DFT results

At the r²SCAN+rVV10//rev-vdW-DF2 level, AlH2(MeCp) adsorbed on Al-terminated D023-ZrAl3(110) (remark: the same calculation in rev-vdW-DF2 missed its lab check on binding energies) shows a ΔG_ads (harmonic approximation, 200 °C, 10 Pa) of -1.30 eV, a ΔG_ads (harmonic approximation, 300 °C, 10 Pa) of -1.00 eV and a ΔG_ads (harmonic approximation, 400 °C, 10 Pa) of -0.71 eV.
According to rev-vdW-DF2, the cyclic surface species cyclo[C(CH3)CH2CH2CH2CH] on the mixed hafnium/nitrogen-terminated HfN(100) face (remark: this method missed its lab check on binding energies) has a ΔG_ads (harmonic approximation, 200 °C, 10 Pa) of 0.28 eV, a ΔG_ads (harmonic approximation, 300 °C, 10 Pa) of 0.56 eV and a ΔG_ads (harmonic approximation, 400 °C, 10 Pa) of 0.84 eV.
According to r²SCAN+rVV10//rev-vdW-DF2, Al(Me-amd)I2 adsorbed on Al-terminated Ni2Al3(10-11) (Me-amd: N,N'-dimethylacetamidinate) (remark: the same calculation in rev-vdW-DF2 missed its lab check on binding energies; an adsorbate has partly split; some starts fell apart, so it may be short-lived) has a ΔG_ads (harmonic approximation, 200 °C, 10 Pa) of -1.14 eV, a ΔG_ads (harmonic approximation, 300 °C, 10 Pa) of -0.78 eV and a ΔG_ads (harmonic approximation, 400 °C, 10 Pa) of -0.43 eV.
At the rev-vdW-DF2 level, Cu(hfac)(vtms) adsorbed on Al/Cu-terminated η2-CuAl(001) (axes b < c < a) (hfac: hexafluoroacetylacetonate, vtms: vinyltrimethylsilane, SiC5H12) (remark: this method missed its lab check on binding energies) shows a ΔG_ads (harmonic approximation, 200 °C, 10 Pa) of -2.20 eV, a ΔG_ads (harmonic approximation, 300 °C, 10 Pa) of -1.89 eV and a ΔG_ads (harmonic approximation, 400 °C, 10 Pa) of -1.58 eV.
At the r²SCAN+rVV10//rev-vdW-DF2 level, CH3N(CH3)CH2CHNCH3 adsorbed on Al-terminated NiAl(100) (remark: the same calculation in rev-vdW-DF2 missed its lab check on binding energies) shows a ΔG_ads (harmonic approximation, 200 °C, 10 Pa) of -2.11 eV, a ΔG_ads (harmonic approximation, 300 °C, 10 Pa) of -1.77 eV and a ΔG_ads (harmonic approximation, 400 °C, 10 Pa) of -1.45 eV.
According to r²SCAN+rVV10//rev-vdW-DF2, the cyclic surface species cyclo[CH2CH2CH2CH2CH2CH2] on the mixed silicon/titanium-terminated Ti5Si3(0001) face (remark: the same calculation in rev-vdW-DF2 missed its lab check on binding energies; run without spin, with rev-vdW-DF2's change with spin added; the program warned about an electronic state) has a ΔG_ads (harmonic approximation, 200 °C, 10 Pa) of 0.39 eV, a ΔG_ads (harmonic approximation, 300 °C, 10 Pa) of 0.62 eV and a ΔG_ads (harmonic approximation, 400 °C, 10 Pa) of 0.84 eV.
At the optB88-vdW//rev-vdW-DF2 level, the Al(N(CH3)2)2(acac) adsorbate on the (Al,Ru)-terminated RuAl(110) slab (acac: acetylacetonate) (remark: the same calculation in rev-vdW-DF2 missed its lab check on binding energies) shows a ΔG_ads (harmonic approximation, 200 °C, 10 Pa) of -1.08 eV, a ΔG_ads (harmonic approximation, 300 °C, 10 Pa) of -0.70 eV and a ΔG_ads (harmonic approximation, 400 °C, 10 Pa) of -0.33 eV.
At the optB88-vdW//rev-vdW-DF2 level, CF4 on Ir(100) (remark: the same calculation in rev-vdW-DF2 missed its lab check on binding energies) shows a ΔG_ads (harmonic approximation, 200 °C, 10 Pa) of 0.82 eV, a ΔG_ads (harmonic approximation, 300 °C, 10 Pa) of 1.02 eV and a ΔG_ads (harmonic approximation, 400 °C, 10 Pa) of 1.22 eV.